Ni(111) (one adatom), reaction Ni(PF3)* + PF3(g) → Ni(PF3)2* at the added Ni atom (originally bonded to 3 Ni), 1.30 nm² cell by rev-vdW-DF2//r2SCAN+rVV10 (remark: not checked against measurements; a state may be metastable) -> reaction energy of ligand uptake -1.44 eV
the gas-phase dissociative ionization e⁻ + TaCl4(OPh) → TaCl3(OPh) + Cl⁺ + 2 e⁻ by PBE0-D3(BJ)//ωB97X-D3(BJ) (remark: not checked against measurements) -> thermochemical reaction threshold ΔE(0 K) 16.88 eV